DFT results

We ran r2SCAN on an O vacancy near the interface of orthorhombic HfO2(100) on amorphous SiO2 (0.7 Å into the orthorhombic HfO2 from interface 1) (remark: one site in one model; shallow levels aren't counted; a lower state of another sort isn't counted) and found that its lowest-energy charge state with the Fermi level at the valence-band maximum of orthorhombic HfO2 is 2 e and its equilibrium defect charge state for EF at the orthorhombic HfO2 CBM is 0.00 e.